| Formula | Symmetry | System | Theory | Remark | Result |
|---|---|---|---|---|---|
| amorphous In-Ga-Zn oxide (In:Ga:Zn = 1:1:4) | - | O atom (neighbours Ga at 1.82 Å (which has 4 O), Zn at 1.98 Å (4 O), Zn at 1.99 Å (4 O); 2.93 Å from the defect) at an O vacancy with one H 3.8 Å away (charge -1; as H on metal; the missing O was bonded to 1 In, 1 Ga and 2 Zn; the metals nearest to the vacant site are Zn at 1.6 Å, In at 1.6 Å, Zn at 2.1 Å, Zn at 2.4 Å and Ga at 2.9 Å) | HSE06 on r2SCAN geometries | such values missed their lab check; a learned potential made the glass; it may ionize in a larger cell; metals trap two of the electrons, and in HSE06 such forms are almost never as stable as charge +1; the sign means little, as η is near 1 | quadrupole coupling C_Q of ¹⁷O -3.62 MHz; field-gradient asymmetry η 0.94 |
| α-cristobalite SiO$_{2}$(101) surface with 4.9 single silanol groups per nm² | - | surface O atom (bonded to H and Si, and to Y of the adsorbate; donating an H bond to O; 0.1 Å below the adsorbate-free surface's top heavy atom) beside the adsorbed product of the step O-Y(C5H5)2* + O3 → O-Y(C5H5)(C5H5O3)* (earlier: YCp3 binds at O-H and loses Cp as CpH), coverage = 0.61/nm2 | HSE06 ΔSCF on r2SCAN+rVV10 geometries | its lab check passed, but had no case like this; the product may have lower forms | core-level O 1s binding energy (from the vacuum level of the adsorbate-free surface, calibrated to one measured line) 539.18 eV; core-level O 1s binding-energy shift (relative to the substrate's own line) 1.23 eV |
| layered hexagonal (held flat) AlN with Ca on 16.7% of the cation sites and Hf on 16.7% of the cation sites | - | clamped to the wurtzite phase's (0001) plane at +2% biaxial strain, one quasi-random Al32Ca8Hf8N48 cell | PBEsol | not checked against measurements | energy relative to the wurtzite film 161.6 meV per formula unit |
| SiHCl$_{3}$* → SiCl$_{3}$* + H* step on a CoSi(100) slab with Co/Si termination and 1.3 iPr-amd per nm² already adsorbed | - | 1.56 nm² cell, iPr-amd: N,N'-diisopropylacetamidinate | rev-vdW-DF2 | this method missed its lab check on clean surfaces' barriers; it binds differently on the clean surface; the clean surface's cell may differ in width; the clean surface's value is doubtful | energy of the transition state less that on the clean surface, both relative to the gas 1.12 eV |
| niobium trialuminide (NbAl$_{3}$) | I4/mmm, #139 | vacancy-mediated magnesium diffusion, occupying the Al lattice site, associated with a missing Al atom | PBEsol on r2SCAN geometries | not checked against measurements | solute-vacancy binding energy (positive if they attract) -0.05 eV |
| amorphous In-Zn oxide (In:Zn = 1:5) | - | O atom (bonded to 1 In and 3 Zn; 3.21 Å from the defect) at interstitial H (charge -1; as a hydroxyl; nearest metals Zn at 2.5 Å, Zn at 2.5 Å, Zn at 2.5 Å, Zn at 2.6 Å and Zn at 3.1 Å) | r²SCAN | not checked against measurements; a learned potential made the glass; it may ionize in a larger cell; metals trap two of the electrons, and in HSE06 such forms are almost never as stable as charge +1; without the cell's charged background, about 0.2 eV higher per unit of positive charge; with the core hole its sign may differ | initial-state O 1s binding-energy shift (relative to its element's mean in the defect-free film) 0.55 eV; initial-state O 1s binding-energy shift (relative to the same atom without the defect) 0.10 eV |
| monoclinic zirconium dioxide | - | gallium replacing zirconium (Ga$_{\mathrm{Zr}}$), spin magnetic moments of 3 and 2 μB in charge states +2 and +1, respectively | DD-r2SCAN | the same atoms are lower as another defect; such values missed their lab check | effective phonon energy (charge +2, along the +2/+1 configuration coordinate) 35 meV; relaxation energy (charge +1, from the geometry of charge +2) 1.26 eV; Huang Rhys factor (charge +1, from the geometry of charge +2) 30; effective phonon energy (charge +1, along the +2/+1 configuration coordinate) 38 meV; emission width at 0 K (electron capture at charge +2) 0.57 eV |
| two-layer PtSSe on SnS$_{2}$ heterostructure in the AbC BaC stacking, with S-Pt-Se sequence from the bottom in the top layer | - | stacking order: bottom → top, anions: uppercase, in-plane lattices: strained to match | rev-vdW-DF2 | not checked against measurements | valence band maximum relative to the vacuum above -5.581 eV; conduction band minimum relative to the vacuum above -4.977 eV |
| hydroxylated m-HfO$_{2}$($\bar{1}$11) with 2.3 terminal and 2.3 bridging OH groups per nm² | - | reaction O-H* + SiMe3Cl → O-SiMe3* + HCl (first ligand exchange), lateral cell area of 1.31 nm² | RPBE//r2SCAN+rVV10 | r2SCAN+rVV10 missed its lab check on barriers; a lower path may exist; the saddle may be that of another motion | activation barrier (largest rise from a minimum to a saddle) 0.98 eV |
| BAs (F-43m) with Si on 6.25% of the B sites (2.3×10²¹ cm⁻³) | - | periodic array of neutral dopants, at the undoped r2SCAN lattice, no spin-orbit coupling | TASK on r2SCAN geometries | not checked against measurements; the Fermi level is uncertain | Fermi level above the conduction band edge 0.468 eV |
| adsorbate-free (111) surface of CoSi$_{2}$ with Si/Co/Si as its top three atomic layers | - | C atom (bonded to 3 H and N; C-N 1.49 Å; one of 8 alike) of intact adsorbed Ta(NMe2)5, coverage = 0.91/nm2 | RPBE ΔSCF on r2SCAN+rVV10 geometries | not checked against measurements; at best metastable, as a reacted form is lower | core-level C 1s binding-energy shift (relative to C bonded to 3 H and N in gaseous Ta(NMe2)5, after adding the adsorbate-free surface's work function) -0.28 eV |
| OH-terminated amorphous InGaZnO$_{4}$ (6.9 OH nm⁻²) | - | band of the C-C stretch of CH3 bonded to C (mixed with the twist of SiH2 bonded to N and O; Si-N stretch of NH bonded to C and Si; the 3rd highest in wavenumber of 4 such; one mode per cell) at the reacting site before the step O-SiH2(NHtBu)* + H2O → O-SiH2(OH)* + tBuNH2 (earlier: SiH2(NHtBu)2 binds at O-H and loses NHtBu as tBuNH2), A$_{cell}$ = 1.2 nm² | rev-vdW-DF2 | not checked against measurements; one small patch, and a learned potential made the glass | infrared intensity (per cell, field normal to the surface) 4.2 km/mol |
| molybdenum phosphide (MoP) | P$\bar{6}$m2, #187 | self-supporting film (orientation (0001), thickness 3.02 nm), ordered array of 5.5 fluorine adatoms per nm² on the upper face of 19 atomic layers ending in molybdenum on both sides | RPBE on rescaled r2SCAN geometries | not checked against measurements | adsorption energy per F atom (against ½ F2, negative if bound, without zero-point energy) -3.75 eV |
| amorphous In-Ga oxide (In:Ga = 2:1) | - | Ga atom (neighbours O at 1.95, 1.98, 1.99, 1.99 and 2.01 Å; H at 1.75 Å; nearest metal In at 2.97 Å; 1.75 Å from the defect) at an O vacancy holding one H (charge -1; as H on metal; the missing O was bonded to 2 In and 1 Ga; nearest metals Ga at 1.5 Å, In at 2.0 Å, In at 2.6 Å, In at 3.2 Å and Ga at 3.2 Å) | LAK ΔSCF on r2SCAN geometries | not checked against measurements; a learned potential made the glass; it may ionize in a larger cell; metals trap two of the electrons, and in HSE06 such forms are almost never as stable as charge +1; without the cell's charged background, about 0.2 eV higher per unit of positive charge | core-level Ga 2p binding-energy shift (relative to its element's mean in the defect-free film) -0.47 eV |
| elementary step MoCl$_{4}$(ads) + H(ads) → MoCl$_{3}$(ads) + HCl(ads) on the Si-terminated (110) surface of Mo$_{5}$Si$_{3}$ | - | - | r2SCAN+rVV10//rev-vdW-DF2 | the same calculation in rev-vdW-DF2 missed its lab check; a bond is so stretched that an adsorbate may be little more than its pieces; the barrier may be far too high, as the path may not begin at the reactant's lowest pose; the path may not begin at the reactant's pose; only an estimate, as no saddle converged; further bonds break past the saddle | activation barrier from the separately adsorbed reactants 2.28 eV |
| Mo diffusion in bulk bcc W | - | - | RPBE | the same calculation in r2SCAN missed its lab check | migration barrier of the pair of substitutional Mo and a vacancy on W sites 1.67 eV |
| Ga$_{2}$O$_{3}$ (amorphous) | - | Ga atom (with a share of the trapped electrons; neighbours O at 1.86, 1.87, 2.03 and 2.28 Å; nearest metal Ga at 2.40 Å; 3.0 Å from the defect) at interstitial H (charge -1; as a hydroxyl; nearest metals Ga at 2.3 Å, Ga at 2.3 Å, Ga at 2.4 Å, Ga at 2.5 Å and Ga at 2.9 Å) | HSE06 ΔSCF on r2SCAN geometries | not checked against measurements; a learned potential made the glass; metals trap two of the electrons; includes a lasting rearrangement of the glass; without the cell's charged background, about 0.2 eV higher per unit of positive charge | core-level Ga 2p binding-energy shift (relative to its element's mean in the defect-free film) -0.67 eV |
| 3C-SiC | F-43m | Cr on Si's site, 3C polytype, charge +1, spin 1/2, about D2d symmetry, nucleus: C with 4 Si at 1.88 to 1.89 Å, 3.62 Å from the atom with the most spin, mean of 4 alike | r2SCAN on HSE06 geometries | in a test radical the isotropic part was over 25% off the all-electron value | isotropic ¹³C hyperfine coupling a -1.78 MHz; axial ¹³C hyperfine coupling b (A∥ = a + 2b) -0.25 MHz |
| bimolecular gas-phase abstraction step CH$_{3}$ + Ta(CH$_{3}$O)$_{5}$ → CH$_{4}$ + Ta(CH$_{3}$O)$_{4}$(HCHO) | - | - | r2SCAN-D4//ωB97X-D3(BJ) | the same calculation in ωB97M-V missed its lab check on activation energies | activation enthalpy at 298 K (from separated reactants, doublet path) 22.6 kJ/mol |
| •N≡Ga2Al dangling bond with an added F, near the interface of Si$_{3}$N$_{4}$ on polar-face Al$_{0.25}$Ga$_{0.75}$N | - | at a depth of 1.0 Å in Al$_{0.25}$Ga$_{0.75}$N, measured from interface 2 between its N face (000$\bar{1}$) and Si$_{3}$N$_{4}$ | r²SCAN | one site in one model; a nearby site is lower; a lower state of another sort isn't counted; the site was built around H, so may be tight; a lower structure may be missing; the passivant doesn't stay bonded at the defect; the defect moves or rebonds away from this site; its depth differs with its charge; not checked against measurements | binding energy (positive if bound) relative to a free F atom (Fermi level at the VBM of Al0.25Ga0.75N) 2.90 eV |
| diffusion of the pair of substitutional Ta and a vacancy on Si sites along the (114)[1-10] symmetric tilt grain boundary in C11b WSi2 | - | - | r²SCAN | not checked against measurements | migration barrier (along [1-10]) 2.88 eV; migration barrier (along [22-1]) 4.85 eV; migration barrier in the easiest direction minus the bulk's 1.46 eV |
| shorted metal-ferroelectric-metal structure of Pca2_1 Hf$_{0.5}$Zr$_{0.5}$O$_{2}$(001) with Ti-terminated TiN(111) as top and bottom electrodes | - | film 8 cation planes thick, ordered alloy, rock-salt TiN strained in-plane to the film, abrupt one-domain model, polarization measured against cubic fluorite, Pt-for-metal substitution in the electrode's first plane at the top interface, polarization toward the top interface | r2SCAN+rVV10 | the same calculation in HSE06 missed its lab check; an electrode reconstructed | electron barrier (interface that the polarization points away from) 1.13 eV; electron barrier (interface that the polarization points toward) 2.84 eV; hole barrier (interface that the polarization points away from) 3.52 eV; hole barrier (interface that the polarization points toward) 1.82 eV |
| Ge on Ga's site with added H near the interface of Al2O3 on GaN(0001) | - | at a depth of 3.5 Å in GaN, measured from interface 1 between its Ga face (0001) and Al$_{2}$O$_{3}$ | r²SCAN | one site in one model; the passivant doesn't stay bonded at the defect; its depth differs with its charge; not checked against measurements | binding energy (positive if bound) relative to interstitial H 5.1 Å into the GaN (Fermi level at the VBM of GaN) 0.92 eV; binding energy (positive if bound) relative to interstitial H 5.1 Å into the GaN (Fermi level at mid-gap of GaN) 0.92 eV |
| Al–CH$_{3}$ bond cleavage in adsorbed Al(CH$_{3}$) to give adsorbed fragments on Pt(111) | - | - | harmonic transition-state theory on RPBE//rev-vdW-DF2 | a much lower path may exist | log10 of the forward rate constant in s⁻¹ (200 °C) -3.8; log10 of the forward rate constant in s⁻¹ (300 °C) -1.0; log10 of the forward rate constant in s⁻¹ (400 °C) 0.9; log10 of the backward rate constant in s⁻¹ (300 °C, per site at unit coverages) 7.5 |
| interstitial H near the HfO$_{2}$/In-terminated InAs(001) interface | - | 6.2 Å into the InAs from interface 1, the upper cation-terminated (001) face of InAs against HfO2, bonded to 1 As at charge +1, bonded to 1 In at charge -1 | HSE06 | one site in one model; one charge is only metastable; this method missed its lab check; includes rebonding | vertical level above valence band of InAs (charge 0 to +1) 0.42 eV; relaxation energy after the vertical transition (charge 0 to +1) 0.76 eV; mass-weighted displacement ΔQ between the charge states (+1/0) 9.7 amu^½ Å |
| reaction Si2Cl6* → 2 SiCl3* on Si-terminated C54-TiSi2(111) precovered with 8.8 Si per nm² | - | lateral cell area: 1.36 nm² | harmonic transition-state theory on RPBE//rev-vdW-DF2 | DFT didn't follow the whole path | log10 of the backward rate constant in s⁻¹ (300 °C, per site at unit coverages) -9.3; log10 of the reaction probability per collision from the gas (300 °C) -22.4 |
| interstitial H near the interface of Al2O3 on Al0.25Ga0.75N(0001) | - | 2.1 Å into the amorphous Al2O3 from interface 2, the N face, (000-1), of Al0.25Ga0.75N against Al2O3, bonded to 1 O at charge +1, bonded to 2 Al at charge -1 | r²SCAN | one site in one model; its depth differs with its charge; the same calculation in HSE06 missed its lab check | transition level above valence band of Al0.25Ga0.75N (+1/-1) 2.17 eV |
| aqueous half-reaction [VOF(OH)2] + 2 H2O + H⁺ + e⁻ ⇌ [VOF(OH)(H2O)3] | - | - | ωB97M-V/SMD//B3LYP-D4 with no outer waters | this method missed its lab check; the method's mean absolute error on like measurements is 0.49 V | standard reduction potential vs SHE 0.66 V |
| monoclinic (P21/c) HfO2 with Sc on 6.25% of the cation sites and P on 6.25% of the cation sites | - | stress-free, one quasi-random Hf28Sc2P2O64 cell | r2SCAN+rVV10 | - | mean Born effective charge of Sc 3.93 e; mean Born effective charge of Hf 5.10 e; mean Born effective charge of P 4.07 e; mean Born effective charge of O -2.48 e |
| aluminum arsenide (AlAs) | F$\bar{4}$3m, #216 | recoil event initiated on the aluminum sublattice, 10.9 eV transferred to an atom coordinated to 4 As, single event, 144 atoms per cell, 0 K, initial momentum along [0.27 -0.77 1], 48° off the direction to a bonded atom, Al lying 3.9 Å downrange at a lateral offset of 1.0 Å | HSE06 on r2SCAN geometries | not checked against measurements | potential energy over the perfect crystal's (at the trajectory's highest frame) 9.37 eV |
| the reaction SiFCH3* → CH3* + SiF* on Si-terminated ZrSi2(021) (axes c < a < b) | - | - | r2SCAN+rVV10//rev-vdW-DF2 | not checked against measurements | reaction energy (each species adsorbed separately) -0.57 eV |
| amorphous In-Ga-Zn oxide (In:Ga:Zn = 5:1:6) | - | O atom (bonded to 1 In and 3 Zn at 1.95 to 2.35 Å), defect-free, quenched sample 7 | HSE06 on r2SCAN geometries | such values missed their lab check; a learned potential made the glass | quadrupole coupling C_Q of ¹⁷O 3.99 MHz |